Q: What does r²SCAN give for the 193Ir Mössbauer spectrum of Y2RhIrSi2 [#26]?
A: The Ir quadrupole splitting is 2.31 mm/s, the electric field gradient Vzz at Ir is 14.0 ×10²¹ V/m² and the EFG asymmetry (Ir) is 0.67.

Task: estimate the r²SCAN+rVV10 result for the 197Au Mössbauer spectrum of CuAuTe [#12].
Answer: Au quadrupole splitting 1.68 mm/s, electric field gradient Vzz at Au 14.7 ×10²¹ V/m² and EFG asymmetry (Au) 0.70

Q: What does r²SCAN give for the 197Au Mössbauer spectrum of SrAuScSe3 [Cmcm]?
A: The Au quadrupole splitting is 1.33 mm/s, the electric field gradient Vzz at Au is 11.2 ×10²¹ V/m² and the EFG asymmetry (Au) is 0.88.

Q: What does r²SCAN give for the 193Ir Mössbauer spectrum of LaIrPN [#129]?
A: The Ir quadrupole splitting is -3.65 mm/s, the electric field gradient Vzz at Ir is -23.6 ×10²¹ V/m² and the EFG asymmetry (Ir) is 0.00.

Task: estimate the r²SCAN+rVV10 result for the 193Ir Mössbauer spectrum of RuIrBi6 [#12].
Answer: Ir quadrupole splitting 0.39 mm/s, electric field gradient Vzz at Ir 2.56 ×10²¹ V/m² and EFG asymmetry (Ir) 0.05

Task: estimate the r²SCAN result for the 197Au Mössbauer spectrum of NiAuS2 [#194].
Answer: Au quadrupole splitting -4.78 mm/s, electric field gradient Vzz at Au -45.1 ×10²¹ V/m² and EFG asymmetry (Au) 0.00

Q: What does r²SCAN give for the 193Ir Mössbauer spectrum of IrPt3Zn4 [#123]?
A: The Ir quadrupole splitting is 1.80 mm/s, the electric field gradient Vzz at Ir is 11.6 ×10²¹ V/m² and the EFG asymmetry (Ir) is 0.00.

Q: What does r²SCAN give for the 193Ir Mössbauer spectrum of IrAu3Zn6 [#11]?
A: The Ir quadrupole splitting is -0.98 mm/s, the electric field gradient Vzz at Ir is -5.73 ×10²¹ V/m² and the EFG asymmetry (Ir) is 0.83.

Q: What does r²SCAN give for the 197Au Mössbauer spectrum of CuMgAuO4 [#74]?
A: The Au quadrupole splitting is -1.27 mm/s, the electric field gradient Vzz at Au is -12.0 ×10²¹ V/m² and the EFG asymmetry (Au) is 0.13.

Q: What does r²SCAN+rVV10 give for the 193Ir Mössbauer spectrum of Sr2IrAl [R3m]?
A: The Ir quadrupole splitting is 1.36 mm/s, the electric field gradient Vzz at Ir is 8.83 ×10²¹ V/m² and the EFG asymmetry (Ir) is 0.00.

Q: What does r²SCAN+rVV10 give for the 197Au Mössbauer spectrum of Ba2PtAuAs2 [#187]?
A: The Au quadrupole splitting is 4.54 mm/s, the electric field gradient Vzz at Au is 42.8 ×10²¹ V/m² and the EFG asymmetry (Au) is 0.00.

Q: What does r²SCAN give for the 197Au Mössbauer spectrum of La3Au2Ga4 [#12]?
A: The Au quadrupole splitting is 4.89 mm/s, the electric field gradient Vzz at Au is 46.0 ×10²¹ V/m² and the EFG asymmetry (Au) is 0.11.

Q: What does r²SCAN give for the 197Au Mössbauer spectrum of Pd3AuGa4 [#146]?
A: The Au quadrupole splitting is 0.11 mm/s, the electric field gradient Vzz at Au is 1.06 ×10²¹ V/m² and the EFG asymmetry (Au) is 0.00.

Task: estimate the r²SCAN result for the 193Ir Mössbauer spectrum of SrNi2Ir [#166].
Answer: Ir quadrupole splitting 2.18 mm/s, electric field gradient Vzz at Ir 14.2 ×10²¹ V/m² and EFG asymmetry (Ir) 0.00

Q: What does r²SCAN+rVV10 give for the 197Au Mössbauer spectrum of AgAuSe [#4]?
A: The Au quadrupole splitting is -3.18 mm/s, the electric field gradient Vzz at Au is -28.4 ×10²¹ V/m² and the EFG asymmetry (Au) is 0.58.

Q: What does r²SCAN give for the 197Au Mössbauer spectrum of Cu2AuZn [#25]?
A: The Au quadrupole splitting is 1.29 mm/s, the electric field gradient Vzz at Au is 11.6 ×10²¹ V/m² and the EFG asymmetry (Au) is 0.51.